A surface Al atom (bonded to 2 F and 3 O; 1.5 Å below the surface's top heavy atom) of F-terminated amorphous Al2O3 (7.2 F nm⁻²) was studied in r²SCAN+rVV10 (remark: one small patch, and a learned potential made the glass; the surface is metastable, as it has a lower form), where its minimum Al–F bond length equals 1.66 Å, its longest Al–F bond equals 2.03 Å, its minimum Al–O bond length equals 1.79 Å and its longest Al–O bond equals 1.95 Å.